DFT results

## clean Co(0001) surface, surface Co atom (bonded to H and 9 Co; level with the adsorbate-free surface's top heavy atom; one of 3 alike) beside reacted AlHMe2 (split into CH3Al (on Co), H (on Co) and CH3 (on Co)), coverage 1.19 per nm²
PBEsol ΔSCF on r2SCAN+rVV10 geometries results
remark: its lab check passed, but had no case like this; other products may be lower; about the mean of a spin-split line
Co 2p3/2 chemical shift referenced to the substrate's own Co 2p3/2 line: -0.15 eV